## Mo(OH)F4 adsorbed on the Mo(110) surface
rev-vdW-DF2 results
nearest-neighbor distance from adsorbate Mo to surface Mo: 2.47 angstrom
closest F(ads)–Mo(surf) contact: 2.11 angstrom
closest O(ads)–Mo(surf) contact: 2.20 angstrom
maximum Mo–F bond distance in the adsorbate: 2.09 angstrom
Mo–O bond distance in the adsorbate: 2.26 angstrom
O–H bond distance in the adsorbate: 0.98 angstrom

## wurtzite GaN alloyed with Zn and Ge at 8.33% and 8.33% of the cation sites, respectively, zero stress, one Ga40Zn4Ge4N48 special quasirandom structure (SQS)
DFT-HSE06 results
remark: not checked against measurements
longitudinal acoustic velocity along c (open circuit): 8.00 km/s

## CuCl2(001), reaction Cu(hfac)* + Cl* + Hhfac(g) → Cu(hfac)2* + HCl(g) at a top Cu atom (originally bonded to 4 Cl), in-plane supercell area: 1.67 nm2
HSE06-D3(BJ)//r2SCAN+rVV10 results
remark: not checked against measurements; a lower magnetic state may exist; its electronic state is in doubt
reaction energy of the ligand uptake step: 0.49 eV

## amorphous form of InGaZnO4, Ga atom (with a share of the trapped electrons; neighbours O at 1.96, 2.04, 2.10 and 2.20 Å; nearest metal In at 2.74 Å; 3.24 Å from the defect) at interstitial H (charge -1; as a hydroxyl; nearest metals Ga at 2.5 Å, Ga at 2.7 Å, In at 2.8 Å, Ga at 3.2 Å and Zn at 3.2 Å)
r2SCAN ΔSCF results
remark: not checked against measurements; a learned potential made the glass; it may ionize in a larger cell; metals trap two of the electrons, and in HSE06 such forms are almost never as stable as charge +1; includes a lasting rearrangement of the glass; without the cell's charged background, about 0.2 eV higher per unit of positive charge
EB(Ga 2p) − ⟨EB(Ga 2p, defect-free film)⟩: -0.49 eV

## the reactant complex of the gas-phase reaction Ru(cymene) + Si(OH)(NH2)3 → RuH(OSi(NH2)3)(cymene), triplet; second reactant: a molecular model of a silanol on nitride; surface modeled: silicon nitride; cymene: p-cymene
ωB97M-V//ωB97X-D3(BJ) (ωB97X-V for some structures) results
remark: not checked against measurements
enthalpy change from the free reactants at 298 K: -115.7 kJ/mol

## copper dialuminide (CuAl2) in I4/mcm, suspended (110)-oriented film, 0.57 nm in thickness,, 5 atomic layers, Al termination on both faces, as-cut d12 = 1.35 Å to the subsurface Al layer, ordered H overlayer on the top face, coverage 4.9 atoms nm⁻², T = 300 K, I ∥ [1-1-1]
PBEsol on rescaled r2SCAN geometries results
remark: not checked against measurements
Sharvin conductance per unit width with EF shifted by -0.2 eV: 4.81 G₀/nm
Sharvin conductance per unit width with EF shifted by -0.1 eV: 6.01 G₀/nm
Sharvin conductance per unit width with EF shifted by +0.1 eV: 5.22 G₀/nm
Sharvin conductance per unit width with EF shifted by +0.2 eV: 4.25 G₀/nm

## gas-phase reaction TaF5 + H2O → TaF4(OH) + HF
CCSD(T)//PBE0-D3(BJ) results
remark: not checked against measurements
enthalpy change of the reaction at 298 K: 23.6 kJ/mol

## an extra Cu atom in amorphous TiO2, mean over cells' lowest sites
r2SCAN+rVV10 on r2SCAN geometries results
remark: not checked against measurements; a learned potential made the glass
double donor level (+2/+1) above Ev: 1.86 eV

## CH3CH adsorbed on the Si-terminated (112) surface of tetragonal WSi2
rev-vdW-DF2 results
remark: the surface itself rearranges
closest C(ads)–Si(surf) contact: 1.91 angstrom
maximum C–H bond distance in the adsorbate: 1.11 angstrom
r(C–C) within the adsorbate: 1.51 angstrom

## Cl transfer from Al(CH3CH(CH2)CH3)2Cl* to the Al-terminated γ-TiAl(110) surface to give Al(CH3CH(CH2)CH3)2* and Cl*
optB88-vdW//rev-vdW-DF2 results
remark: this method puts whole depositions too far uphill
reaction energy with each species adsorbed separately: 0.17 eV

## a-InGaZnO (In:Ga:Zn = 1:1:4), Zn atom (bonded to 4 O at 1.98 to 2.05 Å), quenched structure 3, no defects
r2SCAN with semicore states results
remark: such values missed their lab check; a learned potential made the glass
⁶⁷Zn quadrupolar coupling constant C_Q: 14.2 MHz

## pristine (111) face of Cu2O, ordered monolayer of the carboxylic acid C13H23F3O2 (R-COOH → RCOO* + H*, R = 12,12,12-trifluorododecyl, H* on a surface anion), 2.15 molecules/nm², 2 per cell
rev-vdW-DF2 results
remark: this kind of calculation missed its lab check; such changes were mostly too negative; a non-stoichiometric surface may be more stable; protons moved, so the layer isn't quite the equation's product; includes a rearrangement of the surface
coating-induced work function change Δφ from the vacuum level shift under flat-band conditions: -0.55 eV

## CoF/CoSi2(111) (Si-terminated)
rev-vdW-DF2 results
remark: some starts fell apart, so it may be short-lived
closest Co(ads)–Si(surf) contact: 2.36 angstrom
nearest-neighbor distance from adsorbate Co to surface Co: 2.63 angstrom
Co–F bond distance in the adsorbate: 1.77 angstrom

## zinc-blende CdTe in F-43m, Sn on Te's site
DD-RSH-CAM results
remark: a charge may not be stable; a further charge may be stable
highest stable charge state: 4 e
lowest stable charge state: -2 e

## gamma-indium(II) selenide, As in an interstitial position
DFT-HSE06 results
shortest As–Se bond length, q = +1: 2.45 angstrom
shortest As–In bond length, q = 0: 2.53 angstrom
shortest As–In bond length, q = -1: 2.51 angstrom

## bare Ir(111), Mo atom (bonded to 6 C, and to 2 Ir of the surface) of intact adsorbed Mo(CO)6, coverage 0.98 per nm²
r2SCAN ΔSCF on r2SCAN+rVV10 geometries results
remark: not checked against measurements; at best metastable, as a reacted form is lower; less sure for a transition metal in a compound
Mo 3d5/2 core-level shift vs. Mo bonded to 6 C in gaseous molybdenum hexacarbonyl (adsorbate-free surface work function added): -1.62 eV
initial-state part of the Mo 3d5/2 shift (relative to Mo bonded to 6 C in gaseous hexacarbonylmolybdenum, after adding the adsorbate-free surface's work function): 0.80 eV
final-state (screening) part of the Mo 3d5/2 shift (relative to Mo bonded to 6 C in gaseous hexacarbonylmolybdenum, after adding the adsorbate-free surface's work function): -2.42 eV

## one Ni atom on a free-standing trigonal-prismatic (1H) WSe2 monolayer missing one Se atom from its upper face, initial adsorption site, atom arriving from below
r2SCAN+rVV10 results
Bader charge of Ni: 0.23 e
Hirshfeld magnetic moment of Ni: 0.00 μB
total magnetization: 0 μB
closest Ni–Se distance: 2.20 angstrom
closest Ni–W distance: 2.54 angstrom

## a-InGaZnO (In:Ga:Zn = 2:2:1), O atom (bonded to 3 In; 2.38 Å from the defect) at interstitial H (charge -1; as a hydroxyl; nearest metals Ga at 2.3 Å, In at 2.5 Å, In at 2.7 Å, In at 2.9 Å and Zn at 3.2 Å)
DFT-r2SCAN results
remark: not checked against measurements; a learned potential made the glass; metals trap two of the electrons, and in HSE06 such forms are almost never as stable as charge +1; without the cell's charged background, about 0.2 eV higher per unit of positive charge; with the core hole its sign may differ
O 1s binding energy shift in the initial-state approximation, relative to the O mean in the pristine film: -0.53 eV
defect-induced initial-state shift in the O 1s binding energy of the same atom: 0.01 eV

## initially unpassivated, dimerized germanium (100) in the buckled p(2×2) structure, after adsorbing 3.1 chlorine atoms per nm², in-plane supercell area: 1.28 nm2
HSE06//r2SCAN+rVV10 results
remark: r2SCAN+rVV10 missed its lab check on level shifts
vacuum-referenced valence-band maximum (VBM) of the slab: -6.07 eV
E_LUMO − E_vac of the slab: -4.96 eV

## isolated Li⁰–Tl⁰ atom pair, lowest state found, referenced to the free atoms
scalar-relativistic LDA results
remark: not checked against measurements; lacks spin-orbit coupling, which matters here
interatomic potential energy U(r) at r = 0.7 Å: 148.1 eV
interatomic potential energy U(r) at r = 0.8 Å: 93.58 eV
interatomic potential energy U(r) at r = 0.9 Å: 59.98 eV
interatomic potential energy U(r) at r = 1 Å: 38.97 eV
interatomic potential energy U(r) at r = 1.1 Å: 25.72 eV
interatomic potential energy U(r) at r = 1.2 Å: 17.19 eV

## amorphous Ta2O5 with 4.7 OH per 100 Å² of surface, HfCl4 adsorbed on a full inhibitor layer of acetic acid (bound by AcOH + OH* → C2H3O2* + H2O; 3.9 per nm²), 1.27 nm² periodic slab model
r2SCAN+rVV10 results
remark: one patch of a glass that a learned potential made; the slab has a lower form
d(Hf_mol···O_inh), shortest: 2.11 angstrom
precursor Hf height above the top non-hydrogen atom of the undisturbed layer: -0.9 angstrom
total Bader charge of the adsorbed molecule: -0.10 e

## nickel disilicide (NiSi2), (221)-oriented surface, fluorite structure, unreconstructed, terrace ending in a whole Si-Ni-Si layer, vicinal to (111), second lowest-energy edge termination in PBEsol at midway chemical potentials, whose least coordinated atom is Ni with 4 neighbours, with 1 fewer Si atom per period than the crystal and its terraces would have
r2SCAN+rVV10 on rescaled PBEsol geometries results
remark: not checked against measurements
γ_surf (chemical potentials midway between the pure elements' limits): 1.59 J/m2

## single Cr atom on suspended 1H-MoS2 monolayer with a 21.8° 5-7 tilt grain boundary having S-S bonds
RPBE on r2SCAN+rVV10 geometries results
remark: not checked against measurements; assumes that the spin changes freely; leaving the opening costs more
permeation barrier across the sheet, referenced to the lowest-energy site: 1.37 eV

## beta-trisilicon tetranitride in P63/m, Au substituting for Si, charge -2, spin 1/2, about C1 symmetry, nucleus: N with 2 Si at 1.66 to 1.67 Å and 1 Au at 2.09 Å, 2.09 Å from the atom with the most spin
r2SCAN on HSE06 geometries results
remark: in a test radical the isotropic part was over 25% off the all-electron value
isotropic ¹⁴N hfcc: 55.9 MHz
nitrogen-14 anisotropic hyperfine parameter (A∥ − a)/2: 13.1 MHz